DFT results

Q: What does r2SCAN+rVV10 give for the etch step (*Si)(*SiH)2SiCl + Cl2(g) → (*SiH)2SiCl2 + *SiCl (Cl2 breaking the Si-Si back bond) on H-terminated Si(110) (one H per surface Si atom) (periodic slab with a lateral area of 1.25 nm²)?
A: The product-state Si-Cl distance, shorter of the two newly formed bonds is 2.08 Å and the r(Si-Cl), longer new bond, product is 2.09 Å.

Q: What does r2SCAN+rVV10 give for the etch step (*C)3Si• + Cl2(g) → (*C)3SiCl + Cl(g) (the dangling bond taking Cl from Cl2) on hydrogen-terminated 4H-SiC(0001) with one Si-H bond per top-layer Si atom (periodic slab with a lateral area of 0.98 nm²) (remark: on the hexagonally stacked one of this polytype's two terraces)?
A: The length of the new silicon–chlorine bond in the reaction product is 2.07 Å.